Simulation summary

CaF2 [Fm-3m], slip by 1/2[1-10] on (111), between atomic planes 1.57 Å apart / PBEsol on r2SCAN geometries (remark: not checked against measurements) / unstable stacking energy, atoms relaxed only perpendicular to the fault plane 850 mJ/m²
pair of neutral He and B atoms in vacuum, putative electronic ground state / scalar-relativistic r2SCAN / highest occupied molecular orbital (HOMO) energy at r = 0.6 Å -5.80 eV / highest occupied molecular orbital (HOMO) energy at r = 0.7 Å -5.63 eV / highest occupied molecular orbital (HOMO) energy at r = 0.8 Å -5.49 eV / highest occupied molecular orbital (HOMO) energy at r = 0.9 Å -5.36 eV / highest occupied molecular orbital (HOMO) energy at r = 1 Å -5.13 eV / highest occupied molecular orbital (HOMO) energy at r = 1.1 Å -4.92 eV
SiBCN glass (H atomic fraction 8%, model stoichiometry Si28B24N54C8H10), reaction Si-C + H2 → Si-H + H-C of one molecule with one Si-C bond, site selected as typical, Si–C distance 1.96 Å, first shell of 3 N and 1 C for the attacked Si, 1 B and 3 Si for the leaving C, Si–C–neighbor angles 80°, 108°, 134° / r2SCAN on r2SCAN+rVV10 geometries (remark: barely checked against measurements; the glass is a bond-switching model; other bonds change too; this glass's gap and easiest reactions may be those of defects; probably about 0.2 eV too low, to judge by coupled cluster on molecules) / transition-state energy relative to the gas-phase molecule and pristine glass 2.86 eV / activation barrier ΔE‡ referenced to the molecule's most stable precursor state at the bond 0.19 eV
inward fluorine diffusion at TiSi2(111) (C54 phase, Si-terminated), axes a < b < c, the most weakly bound atom of an adsorbed layer of 10.3 F atoms/nm² (7 per cell), with the others left on the surface, from its most stable site up to 2.15 Å deep to that 2.15 to 4.3 Å deep / r2SCAN+rVV10 + harmonic transition-state theory on rescaled rev-vdW-DF2 geometries and vibrations (remark: not checked against measurements; the clean surface is partly reconstructed; the layer reconstructs the surface, and other reconstructions may be lower; the saddle leads to a state with a displaced host atom) / base-10 logarithm of the rate constant in s⁻¹ at 200 °C 8.7 / base-10 logarithm of the rate constant in s⁻¹ at 300 °C 9.4 / base-10 logarithm of the rate constant in s⁻¹ at 400 °C 9.9
surface reaction Ta(NH)Cl4(a) → TaNCl4(a) + H(a) on the N termination of ε-TaN(10-11) / rev-vdW-DF2 (remark: the barrier may be far too high, as the path may not begin at the reactant's lowest pose) / length of the breaking N-H bond in the transition state 1.39 Å / magnitude of the imaginary vibrational wavenumber at the saddle point, slab kept rigid 1436 cm-1 / net atomic Bader charges summed over the adsorbate in the transition state -1.39 e / ZPE(TS) − ZPE(reactant state) -0.10 eV
an extra Rh atom in amorphous Ru80P20, relaxed from the largest voids, mean over sites / r2SCAN (remark: a learned potential made the glass) / atoms-in-molecules (AIM) charge on Rh at the saddle of the easiest diffusion jump -0.17 e / atoms-in-molecules (AIM) volume of Rh at the saddle of the easiest diffusion jump 14.2 Å3 / m_Rh at the transition state (TS) of the lowest-barrier hop 0.0 Bohr magnetons / Rh nearest-neighbor distance in the transition state of the easiest hop 2.32 Å
polar orthorhombic (Pca21) HfO2 with Si on 6.25% of the cation sites, (001) film at -3% biaxial strain, one quasi-random Hf30Si2O64 cell, uniform polarization reversal with the polar and spacer layers swapping roles / r2SCAN+rVV10 / mean anion shift relative to the cation sublattice 0.555 Å / effective charge per anion over the polarisation reversal path -2.01 e
Al at the bcc Mo Σ5(001) twist boundary, on Mo sites, solute coverage 2.01 atoms/nm² / PBEsol + Landauer transport (remark: the same calculation in r2SCAN missed its lab check on pure metals' clean boundaries; may not be converged) / excess specific resistance relative to the clean boundary 0.050 fΩ m² / RA product 1.12 fΩ m² / electron reflection coefficient R (mean) 58.8 % / areal Landauer conductance 0.5245 ×10¹⁵ S/m²
a-Si3N4 with 4.3 NH2/nm² and 4.3 NH/nm², (2,4-dimethylpentadienyl)(ethylcyclopentadienyl)ruthenium adsorbed on a full inhibitor layer of acetic acid (bound by AcOH + NH2* → C2H3O2* + NH3; 4.3 per nm²), A = 1.16 nm², P = 10 Pa / transition-state theory on r2SCAN+rVV10 (remark: not checked against measurements; one patch of a glass that a learned potential made; the slab has a lower form; with estimated vibrations) / log₁₀ of the equilibrium fractional surface coverage of the undissociated molecule at 250 °C, reactions excluded -6.6
unsupported (100) nanosheet comprising 6 cationic layers of orthorhombic Pca21-Hf0.5Zr0.5O2, polar axis c, Hf and Zr in alternate planes, 1×2 cell, bare, doped with 1 La for Hf and 1 interstitial H per 51 Å² cell, dopants in the outermost cation layer at the face with the lower vacuum level before doping / one-shot HSE06 on r2SCAN+rVV10 orbitals and geometries (remark: the same calculation in r2SCAN+rVV10 missed its lab check; the doped film is only metastable) / energy of segregation from the slab's innermost layers (negative when energetically favourable) -2.483 eV per La
aqueous [Co(CH2N5)2(H2O)4] complex, octahedral, quartet, ligand bound by 2 ring N; ligand, in any protonation state: 5-aminotetrazolate / ωB97M-V/SMD//B3LYP-D4 with no outer waters / E_HOMO -8.862 eV / LUMO eigenvalue (state may have diffuse character) 0.679 eV / gas-to-solution transfer energy (continuum solvent model) -180.5 kJ/mol / μ 8.63 D
InGaZnO4 in a low-density amorphous state at 5.24 g/cm³, Zn atom (neighbours O at 1.96, 1.99, 2.03 and 2.05 Å; nearest metal In at 3.16 Å; 2.34 Å from the defect) at an O vacancy (charge +2; the missing O was bonded to 2 In and 2 Zn; nearest metals Zn at 2.3 Å, In at 2.5 Å, Zn at 3.1 Å, Ga at 3.3 Å and In at 3.3 Å) / HSE06 ΔSCF on r2SCAN geometries (remark: not checked against measurements; a learned potential made the glass; without the cell's charged background, about 0.2 eV higher per unit of positive charge) / Zn 2p binding energy relative to the average for zinc in the defect-free film 0.71 eV
amorphous SiO2 with 4.1 F per nm², O atom (in C3H6O; bonded to C, and to Si of the surface) of reacted acetone (inserted into a surface Si-O bond), coverage 0.69 per nm² / r2SCAN ΔSCF on r2SCAN+rVV10 geometries (remark: its lab check passed, but had no case like this; one small patch, and a learned potential made the glass; the surface is metastable, as it has a lower form; other products may be lower) / O 1s binding energy (referenced to the vacuum level of the adsorbate-free surface, calibrated to one measured line) 538.25 eV / binding energy offset of the oxygen 1s photoemission peak from the substrate's own peak -0.55 eV / ΔBE_initial(O 1s) vs. substrate peak -0.30 eV / screening component of the substrate-referenced oxygen 1s binding-energy shift -0.25 eV
electron-attachment-induced cleavage of vapor-phase RuHCl3 into neutral RuHCl2 and the atomic chlorine anion / B2GP-PLYP-D3(BJ)//ωB97X-D3(BJ) (remark: not checked against measurements; a ground state's spin is unsure) / thermodynamic threshold energy at 0 K -0.90 eV
clean RuAl(110), N atom (in C2CoNO3; bonded to O and Co, and to Ru of the surface) of reacted Co(CO)3(NO) (split into C2CoNO3 (on Al and Ru) and CO (on Ru)), θ = 1.00 nm⁻² / PBEsol ΔSCF on r2SCAN+rVV10 geometries (remark: not checked against measurements; other products may be lower) / binding-energy shift ΔEb of the N 1s photoemission peak after adding the work function of the surface without adsorbates, taking N attached to O and Co in gas-phase Co(CO)3(NO) as zero -3.61 eV
reaction Rh(acac)3* + O* → Rh(CH3C(O)CHC(CH2)O)(acac)2* + OH* on Rh(111) precovered with 5.1 O per nm², 1.57 nm² cell, acac: acetylacetonate / RPBE//rev-vdW-DF2 / activation barrier with respect to the separately adsorbed reactants 1.18 eV
dissociative electron ionisation of an isolated TaH2F3 molecule giving neutral TaH2F2, F⁺ and 2 outgoing electrons / PBE0-D3(BJ)//ωB97X-D3(BJ) (remark: not checked against measurements) / thermodynamic threshold energy at 0 K 23.11 eV
Pd adatom on Ni(111) / transition-state theory on r2SCAN+rVV10 with RPBE's prefactor (remark: this method missed its lab check on barriers) / rate constant k_hop(25 °C) per path, easiest direction 3.8e+10 s⁻¹
monoclinic (P21/c) HfO2 with Ni on 6.25% of the cation sites and compensating vacancies on 3.12% of the O sites, stress-free, one quasi-random Hf30Ni2O62 cell / LDA (remark: not checked against measurements) / energy relative to the polar orthorhombic Pca2_1 phase -52.0 meV per formula unit
the gas-phase reaction W(NtBu)2(NMe2)2 + H2 → W(NtBu)2H(NMe2) + HNMe2 / PBE0-D3(BJ) (remark: not checked against measurements) / apparent enthalpy barrier of the single step at 298 K, relative to infinitely separated reactants 120.2 kJ/mol / activation entropy at 298 K and 1 bar for a single step, relative to separated reactants -120 J/(mol K)
the reaction AlI2* → AlI* + I* on Al-terminated Al3Ta(110) / rev-vdW-DF2 (remark: this method missed its lab check; the top lies below the separated reactants or products) / intrinsic activation energy of the surface step, from the adsorbed reactant 0.32 eV
reactant complex of the gas-phase insertion WH2Cp2 + SiCl2 → WH(SiHCl2)Cp2, multiplicity = 1 / ωB97X-D3(BJ) / S_rel (298 K, 1 bar, separated reactants as zero) -164.6 J/(mol K) / q_Hirshfeld (first reactant fragment) 0.37 e
gaseous TiF4, name: titanium tetrafluoride / PBE0-D3(BJ)//ωB97X-D3(BJ) / vertical ionisation energy (VIE) 14.92 eV
O interstitial in amorphous In-Ga-Zn-O (In:Ga:Zn = 2:1:3), at a site where it rests at charge 0 as a peroxide ion, with O bonded to Zn at 1.99 Å, Zn at 2.01 Å, Zn at 2.41 Å, and O bonded to Zn at 2.05 Å, Zn at 2.18 Å, In at 2.27 Å / HISS (remark: a learned potential made the glass; not checked against measurements, and a related check on crystals missed; a single hole may be bound too weakly; one site in one model; includes a lasting rearrangement of the glass) / E_CBM - E(-/0) 0.55 eV / E_CBM - E(2-/-) 1.34 eV / E(-/0) - E_VBM 2.45 eV / E(2-/-) - E_VBM 1.66 eV